Calculated properties

r2SCAN+rVV10 gives pyrite-type platinum diantimonide (space group Pa-3) a surface energy γ of the (001) face with its energetically favored termination of 1.01 J/m² and an electron work function ϕ of the (001) facet in its energetically favoured termination of 4.54 eV. r2SCAN meta-GGA predicts that Ag2ZnSnS4 (space group I-42m) has a surface energy γ of the (001) face with its energetically favored termination of 0.376 J/m². r2SCAN meta-GGA predicts that zinc-blende magnesium selenide (space group F-43m) has a surface energy γ of the (001) face with its energetically favored termination of 0.864 J/m². r2SCAN meta-GGA predicts that CaZnF4 (space group I4_1/a) has a surface energy γ of the (001) face with its energetically favored termination of 0.603 J/m². r2SCAN meta-GGA predicts that CaZrP2 (space group R-3m) (face: (0 0 1)) has a surface energy γ of the (001) face with its energetically favored termination of 1.47 J/m² and an electron work function ϕ of the (001) facet in its energetically favoured termination of 1.57 eV. r2SCAN meta-GGA predicts that Y10Pb3Sn3 (space group P-62m) (face: (0 0 1)) has a surface energy γ of the (001) face with its energetically favored termination of 0.89 J/m². r2SCAN meta-GGA predicts that GaHf3N2 (space group P6_3/mmc) (face: (0 0 1)) has a surface energy γ of the (001) face with its energetically favored termination of 1.86 J/m² and an electron work function ϕ of the (001) facet in its energetically favoured termination of 4.19 eV. r2SCAN meta-GGA predicts that Zr4GaC3 (space group P6_3/mmc) (face: (0 0 1)) has a surface energy γ of the (001) face with its energetically favored termination of 1.96 J/m² and an electron work function ϕ of the (001) facet in its energetically favoured termination of 4.49 eV. r2SCAN meta-GGA predicts that zinc-blende cadmium sulfide has a surface energy γ of the (001) face with its energetically favored termination of 0.621 J/m². r2SCAN meta-GGA predicts that Lu4GeSe3 (space group I4/mmm) (face: (0 0 1)) has a surface energy γ of the (001) face with its energetically favored termination of 0.48 J/m² and an electron work function ϕ of the (001) facet in its energetically favoured termination of 3.05 eV.